{"formula": "Pd₅Ge", "sg": "C2/m, #12", "case": "(1 1 0) face", "xc": "r2SCAN+rVV10", "surface energy [J/m2]": 1.8}
{"formula": "NaAg₄Ga₂", "sg": "I4/mmm, #139", "xc": "DFT (r2SCAN)", "formation energy [eV/atom]": 0.0}